First-principles data

fluorinated wurtzite ZnO(10-10) (F coverage 11.9 nm⁻²), surface Zn atom (bonded to O and 2 F, and to F of the adsorbate; 0.8 Å below the adsorbate-free surface's top heavy atom) beside reacted F2 (split into 2 × F (on Zn)), coverage 0.75 per nm² by HSE06 ΔSCF on r²SCAN+rVV10 geometries (remark: its lab check passed, but had no case like this; the surface is metastable, as it has a lower form; other products may be lower) => Zn 2p3/2 core-level shift with respect to the substrate line 0.44 eV